Computed values

Within HSE06 on r2SCAN geometries, the O atom (of those within 4 Å) whose 1s level changes most at an O vacancy holding one H (charge +1) in a-InZnO (In:Zn = 1:3) (remark: such values missed their lab check; a learned potential made the glass; some sites aren't minima in HSE06; some sites include a lasting rearrangement of the glass) is found to have a mean abs(C_Q) of ¹⁷O over 4 sites coordinated by 4 Zn of 2.69 MHz.
Within LAK on r2SCAN geometries, the O atom (of those within 4 Å) whose 1s level changes most at an O vacancy (charge 0) in a-GaZnO (Ga:Zn = 5:1) (remark: such values missed their lab check; a learned potential made the glass; some sites include a lasting rearrangement of the glass) is found to have a mean abs(C_Q) of ¹⁷O over 7 sites coordinated by 3 Ga of 4.66 MHz and an absolute value of C_Q(¹⁷O), averaged over the 3 sites with 3 Ga + 1 Zn coordination of 1.99 MHz.
Within r2SCAN meta-GGA, the O atom (of those within 4 Å) whose 1s level changes most at interstitial H (charge -1) in a-GaZnO (Ga:Zn = 1:5) (remark: such values missed their lab check; a learned potential made the glass; some sites include a lasting rearrangement of the glass; most sites probably have a lower form) is found to have a mean magnitude of the ¹⁷O quadrupolar coupling constant C_Q over 27 sites of 3.19 MHz, a smallest absolute ¹⁷O quadrupole coupling constant C_Q among 27 sites of 1.18 MHz, a max abs(C_Q) of ¹⁷O over 27 sites of 5.43 MHz, a 1σ dispersion in the magnitude of C_Q (e²qQ/h) for ¹⁷O over 27 sites of 1.19 MHz, an absolute value of C_Q(¹⁷O), averaged over the 7 sites with 1 Ga + 3 Zn coordination of 2.67 MHz and a mean abs(C_Q) of ¹⁷O over 6 sites coordinated by 3 Zn of 4.07 MHz.
The O atom (of those within 4 Å) whose 1s level changes most at interstitial H (charge -1) in InGaZnO4 (amorphous, low density, 5.53 g/cm³) was studied in HSE06 on r2SCAN geometries (remark: such values missed their lab check; a learned potential made the glass; some sites include a lasting rearrangement of the glass; most sites probably have a lower form), where its mean magnitude of the ¹⁷O quadrupolar coupling constant C_Q over 32 sites equals 3.83 MHz, its smallest absolute ¹⁷O quadrupole coupling constant C_Q among 32 sites equals 0.61 MHz, its max abs(C_Q) of ¹⁷O over 32 sites equals 6.62 MHz and its 1σ dispersion in the magnitude of C_Q (e²qQ/h) for ¹⁷O over 32 sites equals 1.47 MHz.
Within r2SCAN meta-GGA, the O atom (of those within 4 Å) whose 1s level changes most at an O vacancy (charge +2) in amorphous multicomponent oxide with In, Ga and Zn cations in a mole ratio of 4:2:3 (remark: such values missed their lab check; a learned potential made the glass; some sites aren't minima in HSE06; some sites include a lasting rearrangement of the glass) is found to have a mean magnitude of the ¹⁷O quadrupolar coupling constant C_Q over 24 sites of 3.42 MHz, a smallest absolute ¹⁷O quadrupole coupling constant C_Q among 24 sites of 1.35 MHz, a max abs(C_Q) of ¹⁷O over 24 sites of 5.88 MHz, a 1σ dispersion in the magnitude of C_Q (e²qQ/h) for ¹⁷O over 24 sites of 1.40 MHz, a magnitude of the ¹⁷O quadrupole coupling constant C_Q (e²qQ/h), mean of 5 sites bonded to 2 In, 1 Ga and 1 Zn of 2.19 MHz and a mean abs(C_Q) of ¹⁷O over 3 sites coordinated by 3 In of 5.24 MHz.
Within HSE06 on r2SCAN geometries, the O atom (of those within 4 Å) whose 1s level changes most at interstitial H (charge -1) in amorphous multicomponent oxide with In, Ga and Zn cations in a mole ratio of 3:1:2 (remark: such values missed their lab check; a learned potential made the glass; some sites aren't minima in HSE06; some sites include a lasting rearrangement of the glass; most sites probably have a lower form) is found to have a mean magnitude of the ¹⁷O quadrupolar coupling constant C_Q over 28 sites of 4.04 MHz, a smallest absolute ¹⁷O quadrupole coupling constant C_Q among 28 sites of 1.50 MHz, a max abs(C_Q) of ¹⁷O over 28 sites of 6.56 MHz and a 1σ dispersion in the magnitude of C_Q (e²qQ/h) for ¹⁷O over 28 sites of 1.20 MHz.
Within HSE06 on r2SCAN geometries, the O atom (of those within 4 Å) whose 1s level changes most at interstitial H (charge -1) in a-InZnO (In:Zn = 1:1) (remark: such values missed their lab check; a learned potential made the glass; some sites may ionize in a larger cell; some sites aren't minima in HSE06; some sites include a lasting rearrangement of the glass; most sites probably have a lower form) is found to have a mean abs(C_Q) of ¹⁷O over 6 sites coordinated by 3 In of 4.87 MHz and an absolute value of C_Q(¹⁷O), averaged over the 7 sites with 1 In + 3 Zn coordination of 2.91 MHz.
A hydroxyl's O at interstitial H (charge -1; with two electrons trapped on metals) in amorphous In-Ga-Zn oxide (In:Ga:Zn = 1:4:1) was studied in HSE06 on r2SCAN geometries (remark: such values missed their lab check; a learned potential made the glass; some sites may ionize in a larger cell; some sites aren't minima in HSE06; most sites include a lasting rearrangement of the glass; most sites are probably less stable than at charge +1), where its mean magnitude of the ¹⁷O quadrupolar coupling constant C_Q over 34 sites equals 5.81 MHz, its smallest absolute ¹⁷O quadrupole coupling constant C_Q among 34 sites equals 2.18 MHz, its max abs(C_Q) of ¹⁷O over 34 sites equals 7.70 MHz, its 1σ dispersion in the magnitude of C_Q (e²qQ/h) for ¹⁷O over 34 sites equals 1.25 MHz, its mean abs(C_Q) of ¹⁷O over 7 sites coordinated by 2 Ga equals 6.59 MHz and its absolute value of C_Q(¹⁷O), averaged over the 7 sites with 1 In + 1 Ga coordination equals 6.14 MHz.
Within HSE06 on r2SCAN geometries, a hydroxyl's O at interstitial H (charge -1; with two electrons trapped on metals) in a-InZnO (In:Zn = 5:1) (remark: such values missed their lab check; a learned potential made the glass; most sites may ionize in a larger cell; some sites aren't minima in HSE06; most sites include a lasting rearrangement of the glass; most sites are probably less stable than at charge +1) is found to have a mean magnitude of the ¹⁷O quadrupolar coupling constant C_Q over 29 sites of 4.94 MHz, a smallest absolute ¹⁷O quadrupole coupling constant C_Q among 29 sites of 1.63 MHz, a max abs(C_Q) of ¹⁷O over 29 sites of 6.99 MHz, a 1σ dispersion in the magnitude of C_Q (e²qQ/h) for ¹⁷O over 29 sites of 1.36 MHz, an absolute value of C_Q(¹⁷O), averaged over the 7 sites with 2 In + 1 Zn coordination of 4.32 MHz and a mean abs(C_Q) of ¹⁷O over 12 sites coordinated by 3 In of 4.91 MHz.
The O atom (of those within 4 Å) whose 1s level changes most at an O vacancy holding one H (charge +1) in a-InZnO (In:Zn = 1:5) was studied in LAK on r2SCAN geometries (remark: such values missed their lab check; a learned potential made the glass; some sites include a lasting rearrangement of the glass), where its mean magnitude of the ¹⁷O quadrupolar coupling constant C_Q over 19 sites equals 2.66 MHz, its smallest absolute ¹⁷O quadrupole coupling constant C_Q among 19 sites equals 1.13 MHz, its max abs(C_Q) of ¹⁷O over 19 sites equals 5.19 MHz, its 1σ dispersion in the magnitude of C_Q (e²qQ/h) for ¹⁷O over 19 sites equals 1.25 MHz, its absolute value of C_Q(¹⁷O), averaged over the 4 sites with 2 In + 2 Zn coordination equals 2.31 MHz and its absolute value of C_Q(¹⁷O), averaged over the 5 sites with 1 In + 3 Zn coordination equals 2.55 MHz.
The O atom (of those within 4 Å) whose 1s level changes most at an O vacancy holding two H (charge 0) in amorphous In-Ga-Zn oxide (In:Ga:Zn = 2:1:2) was studied in HSE06 on r2SCAN geometries (remark: such values missed their lab check; a learned potential made the glass; some sites include a lasting rearrangement of the glass), where its mean magnitude of the ¹⁷O quadrupolar coupling constant C_Q over 7 sites equals 3.13 MHz, its smallest absolute ¹⁷O quadrupole coupling constant C_Q among 7 sites equals 2.25 MHz, its max abs(C_Q) of ¹⁷O over 7 sites equals 3.95 MHz and its 1σ dispersion in the magnitude of C_Q (e²qQ/h) for ¹⁷O over 7 sites equals 0.58 MHz.
A hydroxyl's O at interstitial H (charge -1; with two electrons trapped on metals) in amorphous multicomponent oxide with In, Ga and Zn cations in a mole ratio of 5:1:6 was studied in HSE06 on r2SCAN geometries (remark: such values missed their lab check; a learned potential made the glass; most sites may ionize in a larger cell; some sites aren't minima in HSE06; most sites include a lasting rearrangement of the glass; most sites are probably less stable than at charge +1), where its mean magnitude of the ¹⁷O quadrupolar coupling constant C_Q over 31 sites equals 5.51 MHz, its smallest absolute ¹⁷O quadrupole coupling constant C_Q among 31 sites equals 2.80 MHz, its max abs(C_Q) of ¹⁷O over 31 sites equals 7.03 MHz, its 1σ dispersion in the magnitude of C_Q (e²qQ/h) for ¹⁷O over 31 sites equals 1.11 MHz, its absolute value of C_Q(¹⁷O), averaged over the 6 sites with 2 In + 1 Zn coordination equals 4.90 MHz and its magnitude of the ¹⁷O quadrupole coupling constant C_Q (e²qQ/h), mean of 4 sites bonded to 1 In, 1 Ga and 1 Zn equals 6.06 MHz.
Within HSE06 on r2SCAN geometries, the O atom (of those within 4 Å) whose 1s level changes most at an O vacancy holding one H (charge -1; with two electrons trapped on metals) in amorphous In-Ga oxide (In:Ga = 3:1) (remark: such values missed their lab check; a learned potential made the glass; most sites may ionize in a larger cell; some sites aren't minima in HSE06; some sites include a lasting rearrangement of the glass; most sites are probably less stable than at charge +1) is found to have an absolute value of C_Q(¹⁷O), averaged over the 3 sites with 3 In + 1 Ga coordination of 2.06 MHz.